[transition-state theory on rev-vdW-DF2//r2SCAN+rVV10] bare (110) face of tungsten, reaction WF6 → WF5* + F* at a full inhibitor layer of acetic acid (bound by AcOH → C2H3O2* + ½ H2; 7.4 per nm²), less one molecule per cell,, 1.48 nm² cell, gas at 10 Pa (remark: not checked against measurements; from a constrained structure, not a true saddle; the adsorbed precursor is ionized, so this holds only at about one per cell; the inhibitors move aside, over an unknown barrier; the product can fall back, so it assumes a further step that takes 1 s; with estimated vibrations): log10(r_net / s⁻¹) per site at 250 °C, competing reactions neglected = -16.0, log10(r_net / s⁻¹) per site at 400 °C, competing reactions neglected = -15.1, log10(r_net / s⁻¹) per site at 550 °C, competing reactions neglected = -14.6
[transition-state theory on r2SCAN+rVV10] TiN(111), with a full layer of O in the places of the next N, and H on one O in three, reaction Ru(cymene)(chd) → C16H21Ru* + H* (by C-H scission; Ru(cymene)(chd) = (1,3-cyclohexadiene)(p-cymene)ruthenium), 0.93 nm² cell, gas at 10 Pa (remark: this method missed its lab check on sticking probabilities; crowded by its periodic images; the product can fall back, so it assumes a further step that takes 1 s; with estimated vibrations): log10(r_net / s⁻¹) per site at 150 °C, competing reactions neglected = -25.7, log10(r_net / s⁻¹) per site at 250 °C, competing reactions neglected = -23.1, log10(r_net / s⁻¹) per site at 350 °C, competing reactions neglected = -21.8, log10(r_net / s⁻¹) per site at 450 °C, competing reactions neglected = -20.9
[transition-state theory on optB88-vdW//r2SCAN+rVV10] wurtzite CoO(0001) with 5.7 bridging OH per nm² (a model of cobalt's native oxide), reaction [C4H9S]* + MoCl5 → Cl* + [C4H9S]MoCl4 at a full inhibitor layer of butanethiol (bound by BuSH + OH* → C4H9S* + H2O; 5.7 per nm²), 1.40 nm² cell, gas at 10 Pa (remark: not checked against measurements; from a constrained structure, not a true saddle; in the adsorbed product the ligand only bridges to the surface; its electronic state is in doubt; other bonds change too; the separated products may be too high; the top may be a constrained point on the way into the layer; this method nearly closes the oxide's gap; with estimated vibrations): log10(r_net / s⁻¹) per site at 250 °C, competing reactions neglected = -17.5, log10(r_net / s⁻¹) per site at 400 °C, competing reactions neglected = -13.8, log10(r_net / s⁻¹) per site at 550 °C, competing reactions neglected = -11.3
[optB88-vdW//r2SCAN+rVV10] bare (0001) face of ruthenium, reaction Ru(EtCp)2 → C14H17Ru* + H* (by C-H scission; Ru(EtCp)2 = bis(ethylcyclopentadienyl)ruthenium) at a full inhibitor layer of 1-hexene (bound by BuCHCH2 → C6H11* + ½ H2; 4.4 per nm²), less one molecule per cell,, 1.57 nm² cell (remark: not checked against measurements; an unconfirmed saddle): apparent activation energy relative to the separated reactants = -0.33 eV, activation energy from the adsorbed state = 0.95 eV, ΔETS, inhibited minus uninhibited surface, each at its best site = 1.34 eV
[r2SCAN+rVV10] amorphous HfO2 with 6.7 OH per nm², inhibitor layer of (3-aminopropyl)triethoxysilane (bound by APTES + H* → SiC7H18NO2* + C2H6O), 1.19 nm² cell, 0.8 molecules per nm² (remark: one patch of a glass that a learned potential made): projected vdW area of the molecules per unit surface area, overlaps counted once = 0.51, diameter of the largest gap in the layer = 5.5 Å, mean h_top of the molecules, measured from the surface = 4.3 Å
[transition-state theory on HSE06-D3(BJ)//r2SCAN+rVV10] a-WO₃ surface (4.1 OH nm⁻²) representing the native oxide of tungsten, reaction [C4H9O3P]H* + HfCl4 → [C4H9O3P]HfCl3* + HCl at a full inhibitor layer of butylphosphonic acid (bound by BuPO3H2 + OH* → PC4H10O3* + H2O; 1.4 per nm²), 1.46 nm² cell, gas at 10 Pa (remark: not checked against measurements; an unconfirmed saddle; one patch of a glass that a learned potential made; with estimated vibrations): Arrhenius activation energy for reaction from the adsorbed state (250 °C) = 0.46 eV, log k (base 10, k in s⁻¹) for the surface reaction from the adsorbed state at 250 °C = 8.6, log10 of the reaction probability per impingement at T = 250 °C = 0.0
[r2SCAN+rVV10] bare (110) face of molybdenum, H2 adsorbed on a full inhibitor layer of pyridine (bound by pyridine → C5H4N* + ½ H2; 4.6 per nm²), 1.54 nm² cell (remark: this method missed its lab check on layers' densities and losses): non-dissociative adsorption energy (negative if bound) = -0.06 eV
[HSE06-D3(BJ)//r2SCAN+rVV10] 4H-SiC(0001), with one H on each top Si atom, reaction Si-H* + Ru(tmm)(CO)3 → Si-Ru(CO)3(tmm·H)* (Ru(tmm)(CO)3 = tricarbonyl(trimethylenemethane)ruthenium), 0.98 nm² cell (remark: r2SCAN+rVV10 missed its lab check on barriers; on the hexagonally stacked one of this polytype's two terraces): activation energy from the adsorbed state = 1.96 eV, apparent activation energy relative to the separated reactants = 1.50 eV